Crystal; Space group; System; Theory; Remark; Result
Cu2Co2PtNi; P4/mmm; -; SOGGA11; -; "DOS within ~0.4 eV of E_F 1.350 states/eV per atom; degree of spin polarisation around E_F -55.65 %; largest atomic spin magnetic moment 1.743 μB"
SnZr3STe7; No. 156; ε_biax = -1.2% in the (0001) plane; r2SCAN+rVV10; -; "DOS within ~0.4 eV of E_F 0.276 states/eV per atom; total energy per atom referenced to zero strain 2.973 meV per atom; mean in-plane stress (negative in compression) -1.267 GPa"
Ta2Nb4Mo3W3; No. 8; -; DFT-PBEsol; -; "DOS within ~0.4 eV of E_F 0.719 states/eV per atom; Voigt–Reuss–Hill shear modulus 84.32 GPa; VRH Young's modulus 227.1 GPa; largest normal-mode wavenumber at the simulation cell's Brillouin-zone center 269.4 cm^-1; TaNb2Mo3–TaNb2W3 mixing energy (P2/m endmembers as reference) -1.353 meV per atom; Poisson's ratio (Voigt–Reuss–Hill average) 0.346"
Mg4NbS4O; No. 8; -; DFT-PBEsol; -; "DOS within ~0.4 eV of E_F 0.437 states/eV per atom; largest normal-mode wavenumber at the simulation cell's Brillouin-zone center 390.1 cm^-1"
LuSbO2; C2/m; -; optPBE-vdW; -; DOS within ~0.4 eV of E_F 0.188 states/eV per atom
Hf3Ti5In2; No. 5; -; DFT (r2SCAN); -; "DOS within ~0.4 eV of E_F 1.069 states/eV per atom; largest normal-mode wavenumber at the simulation cell's Brillouin-zone center 238.1 cm^-1; Ti4In–Hf4In mixing energy (Immm endmembers as reference) 20.99 meV per atom"
Ir4Co; No. 87; -; DFT-PBEsol; -; "DOS within ~0.4 eV of E_F 1.122 states/eV per atom; degree of spin polarisation around E_F -1.74 %; largest atomic spin magnetic moment 1.161 μB"
AlInTe2; P4/mmm; -; DFT-PBEsol; -; "DOS within ~0.4 eV of E_F 0.389 states/eV per atom; largest normal-mode wavenumber at the simulation cell's Brillouin-zone center 144.2 cm^-1; InTe–AlTe mixing energy (Fm-3m endmembers as reference) 37.27 meV per atom"
Fe2Ga2Ge; No. 12; -; DFT-PBEsol; not the ground state; "DOS within ~0.4 eV of E_F 0.889 states/eV per atom; degree of spin polarisation around E_F -52.37 %; largest atomic spin magnetic moment 1.365 μB"
ZrTiAu8; P4/m; -; DFT-PBEsol; -; "DOS within ~0.4 eV of E_F 0.575 states/eV per atom; Voigt–Reuss–Hill shear modulus 47.05 GPa; VRH Young's modulus 129.5 GPa; largest normal-mode wavenumber at the simulation cell's Brillouin-zone center 209.3 cm^-1; TiAu4–ZrAu4 mixing energy (I4/m endmembers as reference) 1.076 meV per atom; Poisson's ratio (Voigt–Reuss–Hill average) 0.377"
YCu2Ag2Zn2; No. 44; -; hybrid DFT (HSE06); -; "DOS within ~0.4 eV of E_F 0.374 states/eV per atom; largest normal-mode wavenumber at the simulation cell's Brillouin-zone center 228.3 cm^-1; YCu4Zn2–YAg4Zn2 mixing energy (I4/mmm endmembers as reference) 22.33 meV per atom"
BaSrNb2O6; Fm-3m; -; DFT-PBEsol; -; "DOS within ~0.4 eV of E_F 0.241 states/eV per atom; Voigt–Reuss–Hill shear modulus 93.10 GPa; VRH Young's modulus 239.8 GPa; largest normal-mode wavenumber at the simulation cell's Brillouin-zone center 737.0 cm^-1; Poisson's ratio (Voigt–Reuss–Hill average) 0.288; polycrystalline P-wave velocity 7.017 km/s"
CaMgPb; No. 62; -; DFT-PBEsol; -; "DOS within ~0.4 eV of E_F 0.218 states/eV per atom; Voigt–Reuss–Hill shear modulus 27.91 GPa; VRH Young's modulus 67.96 GPa; Poisson's ratio (Voigt–Reuss–Hill average) 0.217; polycrystalline P-wave velocity 3.740 km/s; speed of sound (shear waves, polycrystal) 2.248 km/s"
InGa3As2N2; Pm; -; DFT (LDA); -; DOS within ~0.4 eV of E_F 0.107 states/eV per atom
CaYAu2Li2; Cm; -; optB86b-vdW; -; DOS within ~0.4 eV of E_F 0.611 states/eV per atom
La2Sc4InGa5; No. 139; -; DFT (LDA); -; DOS within ~0.4 eV of E_F 0.615 states/eV per atom
Ge2AsP; I41md; -; DFT (LDA); -; "DOS within ~0.4 eV of E_F 0.247 states/eV per atom; GeP–GeAs mixing energy (I4mm endmembers as reference) 13.7 meV per atom; largest normal-mode wavenumber at the simulation cell's Brillouin-zone center 320.7 cm^-1"
Hf4SSe5Te2; No. 6; -; MS-B86bl; -; DOS within ~0.4 eV of E_F 0.318 states/eV per atom
NiCuAg2; No. 12; -; hybrid DFT (HSE06); doubtful: the cell isn't fully relaxed; "DOS within ~0.4 eV of E_F 0.248 states/eV per atom; degree of spin polarisation around E_F -6.29 %; largest normal-mode wavenumber at the simulation cell's Brillouin-zone center 209.2 cm^-1; largest atomic spin magnetic moment 1.005 μB; NiCu3–NiAg3 mixing energy (R-3m endmembers as reference) 66.49 meV per atom"
Zr6Cr3CuIr2; No. 65; -; r2SCAN+rVV10; -; "DOS within ~0.4 eV of E_F 0.684 states/eV per atom; degree of spin polarisation around E_F -41.06 %; largest atomic spin magnetic moment 2.386 μB"
Ca3W2N6; No. 139; ε_biax = -2.4% in the (001) plane; hybrid DFT (HSE06); -; "DOS within ~0.4 eV of E_F 0.057 states/eV per atom; total energy per atom referenced to zero strain 18.23 meV per atom; mean in-plane stress (negative in compression) -9.162 GPa"
Cd7Se2Te5; No. 12; -; hybrid DFT (HSE06); -; DOS within ~0.4 eV of E_F 0.171 states/eV per atom
Ti2GeAsTe2; No. 115; -; r2SCAN+D3(BJ); -; DOS within ~0.4 eV of E_F 0.380 states/eV per atom
Pt2Pd2Te6SeS; No. 8; -; rev-vdW-DF2; -; DOS within ~0.4 eV of E_F 0.463 states/eV per atom
Hf2TiSnSe8; No. 12; -; rVV10; -; "DOS within ~0.4 eV of E_F 0.264 states/eV per atom; Voigt–Reuss–Hill shear modulus 18.52 GPa; VRH Young's modulus 47.33 GPa; largest normal-mode wavenumber at the simulation cell's Brillouin-zone center 248.6 cm^-1; Poisson's ratio (Voigt–Reuss–Hill average) 0.278"
W3TaSi2C6; P3m1; -; DFT (r2SCAN); -; DOS within ~0.4 eV of E_F 0.446 states/eV per atom
ZrTi4VN6; No. 146; -; DFT-PBEsol; -; "DOS within ~0.4 eV of E_F 0.434 states/eV per atom; Voigt–Reuss–Hill shear modulus 154.8 GPa; VRH Young's modulus 394.9 GPa; elastic stiffness constant C11 555.0 GPa; elastic stiffness constant C12 173.5 GPa; elastic stiffness constant C13 136.4 GPa"
La3Bi6SbAs2; No. 12; ε_biax = -0.5% in the (010) plane; DFT-PBEsol; -; "DOS within ~0.4 eV of E_F 0.540 states/eV per atom; total energy per atom referenced to zero strain 0.498 meV per atom; mean in-plane stress (negative in compression) -0.614 GPa"
Sr7CaP4; R3m; -; rev-vdW-DF2; -; "DOS within ~0.4 eV of E_F 0.526 states/eV per atom; largest normal-mode wavenumber at the simulation cell's Brillouin-zone center 260.3 cm^-1; Sr2P–Ca2P mixing energy (R-3m endmembers as reference) 1.814 meV per atom"
MnBeGeSiAs4; No. 82; -; DFT-PBEsol; -; "DOS within ~0.4 eV of E_F 0.221 states/eV per atom; degree of spin polarisation around E_F -12.47 %; largest atomic spin magnetic moment 3.864 μB; Be2GeSiAs4–Mn2GeSiAs4 mixing energy (I-4 endmembers as reference) 20.69 meV per atom"
ScGa2Zr3N6; No. 12; -; hybrid DFT (HSE06); -; "DOS within ~0.4 eV of E_F 0.210 states/eV per atom; largest normal-mode wavenumber at the simulation cell's Brillouin-zone center 603.1 cm^-1; ScZrN2–GaZrN2 mixing energy (P4/mmm endmembers as reference) 18.27 meV per atom"
HfNbTa2Ge2; No. 63; pressure: 5 GPa; BEEF-vdW; -; DOS within ~0.4 eV of E_F 0.473 states/eV per atom